First-principles data

At the r2SCAN ΔSCF on r2SCAN+rVV10 geometries level, a Cl atom (in ClCrO2; bonded to Cr) of the adsorbed product of the step O-H* + CrO2Cl2 → O-CrO2Cl* + HCl on α-cristobalite SiO2(101) with 4.9 single silanols per nm² (coverage 0.61 per nm²) (remark: not checked against measurements; the product may have lower forms) shows a ΔBE_initial(Cl 2p3/2) vs. Cl bonded to Cr in CrO2Cl2(g) of 0.11 eV.
At the r2SCAN ΔSCF on r2SCAN+rVV10 geometries level, a Cl atom (bonded to 3 La of the surface) of reacted Cl2 (split into 2 × Cl (on La)) on hydroxylated hexagonal La2O3(0001) with a surface OH concentration of 10.0 × 10¹⁴ cm⁻² (θ = 0.83 nm⁻²) (remark: not checked against measurements; one of several forms of this termination; the surface is metastable, as it has a lower form; other products may be lower) shows an initial-state term of ΔEB(Cl 2p3/2) relative to Cl bonded to Cl in gaseous Cl2 of -3.89 eV.
At the r2SCAN ΔSCF on r2SCAN+rVV10 geometries level, a Cl atom (bonded to Ta) of intact adsorbed TaCl5 on clean Mo(110) (θ = 0.89 nm⁻²) (remark: not checked against measurements; at best metastable, as a reacted form is lower) shows an initial-state part of the Cl 2p3/2 shift (relative to Cl bonded to Ta in gaseous TaCl5, a mean over 5 such atoms, after adding the adsorbate-free surface's work function) of -1.96 eV.